Calculated properties

r2SCAN+D3(BJ)-ATM run on YInV2O8 (I-4) finished: heat of formation = -2.77 eV atom⁻¹
HSE06+D3(BJ) run on In4SSe3Te2 (R3m, #160) finished: density of states within about 0.2 eV of the Fermi energy = 0.101 states/eV per atom
DFT-HSE06 run on AgPbTeF (P4/nmm, #129), at 6 GPa finished: calculated VBM–CBM gap = 1.31 eV
DFT-PBEsol run on BaIr2BP (I4mm, #107) finished: heat of formation = -0.71 eV atom⁻¹
DFT-HSE06 run on SrIr2O6 (P-31m, #162), +5.4% shear deformation between [11-20] and [1-100] finished: largest local spin magnetic moment μ_spin = 0.001 μ_B
DFT (LDA) run on Zr2AuZn (P4/mmm, #123) finished: heat of formation = -0.43 eV atom⁻¹
DFT-r2SCAN run on BaPtTe (P6_3/mmc, #194) finished: heat of formation = -1.30 eV atom⁻¹
SevenNet-l3i5 (machine-learned potential) run on 15R-silicon carbide (R3m, #160), +0.8% strain applied along the [11-20] axis finished: strain-induced change in total energy = 0.679 meV/atom, axial stress under uniaxial loading (tensile positive) = 2.602 GPa